InGaZnO4 (P2/m), Se on O's site, with its cations ordered, on the O site with 2 Ga + 2 Zn neighbours at a mean 2.03 Å, net spin 0 μB at charge +2 and 1 μB at charge +1 by HISS (remark: one charge is never the lowest (negative U); one vibration describes it poorly; such values missed their lab check) -> S (q = +2, from the q = +1 geometry) 58, ħΩ (charge +2, +2/+1 configuration coordinate) 36 meV, ħΩ (charge +1, +2/+1 configuration coordinate) 21 meV
amorphous SiO2 with 4.1×10¹⁴ OH/cm², reaction O-H* + MoCl5 → O-MoCl4* + HCl at a full inhibitor layer of butanoic acid (bound by nPrCOOH + OH* → C4H7O2* + H2O; 3.4 per nm²), 1.45 nm² surface unit cell by r2SCAN+rVV10 (remark: not checked against measurements; an unconfirmed saddle; one patch of a glass that a learned potential made; the slab has a lower form) -> energy of the transition state with respect to the separated reactants 1.55 eV, activation barrier relative to the adsorbed state 2.82 eV, ΔETS = ETS(with inhibitor) − ETS(without inhibitor), best site on each surface 1.97 eV
the reaction RuO(dmbd)* → Ru(dmbd)* + O* on Ru(0001), dmbd: 2,3-dimethylbutadiene by optB88-vdW//rev-vdW-DF2 (remark: the same calculation in rev-vdW-DF2 missed its lab check) -> Ea from the adsorbed reactant 0.10 eV
clean (-111)-oriented monoclinic HfO2 surface, F atom (bonded to Mo, and to Hf of the surface; one of 3 alike) of intact adsorbed MoF6, adsorbed at an areal density of 0.76/nm² by PBEsol ΔSCF on r2SCAN+rVV10 geometries (remark: its lab check passed, but had no case like this; at best metastable, as a reacted form is lower) -> F 1s binding energy (referenced to the vacuum level of the adsorbate-free surface, calibrated to one measured line) 690.79 eV
cubic Si (#227), thallium replacing silicon at the intrinsic stacking fault on the (111) plane, q = -1 by PBEsol on rescaled r2SCAN geometries (VASP) (remark: not checked against measurements) -> ΔE_seg (site adjacent to the fault plane, nearest position, negative = segregation favored) -0.110 eV